Calculated properties

Calculations on the band of the twist of NH2 bonded to Ru and Si (mixed with the rock of CH3 bonded to C; 2 modes per cell) at the reacting site after the step Ru(dmbd)(CO)3 → Ru(dmbd)(CO)2* + CO (dmbd = 2,3-dimethylbutadiene) on (0001) surface of β-Si3N4 bearing 6.0 NH2 and 6.0 NH per square nanometer (lateral cell size 1.5 nm²) with r2SCAN+rVV10 (remark: such values missed their lab check in r2SCAN+rVV10; the product may have lower forms) yield a harmonic vibrational frequency of the band's lowest mode of 1018 cm⁻¹ and a position of the band's highest-lying mode in the harmonic approximation of 1022 cm⁻¹.

With r2SCAN+rVV10, we obtain for the band of the bend of OH bonded to two Hf (the higher in wavenumber of 2 such; 2 modes per cell) at the reacting site after the step O-H* + MoOCl4 → O-MoOCl3* + HCl on hydroxylated (-111) face of monoclinic-phase HfO2 with singly coordinated OH at 2.3 nm⁻² and bridging OH at 2.3 nm⁻² (lateral cell size 1.3 nm²) (remark: such values missed their lab check in r2SCAN+rVV10; other bonds also changed, which the equation doesn't show; the product may have lower forms) a harmonic vibrational frequency of the band's lowest mode of 967 cm⁻¹ and a position of the band's highest-lying mode in the harmonic approximation of 984 cm⁻¹.

Calculations on the band of the Al-N stretch of NH2 bonded to Al (2 modes per cell) at the reacting site before the step N-H* + SiMe3(NMe2) → N-SiMe3* + HNMe2 on AlN(10-10) slab with a single H adsorbed on every top-layer N and a single NH2 on every top-layer Al (lateral cell size 0.9 nm²) with r2SCAN+rVV10 yield a harmonic vibrational frequency of the band's lowest mode of 715 cm⁻¹, a position of the band's highest-lying mode in the harmonic approximation of 737 cm⁻¹, a band position in the harmonic approximation with the electric vector perpendicular to the surface of 737 cm⁻¹ and a harmonic vibrational wavenumber for polarisation in the surface plane of 730 cm⁻¹.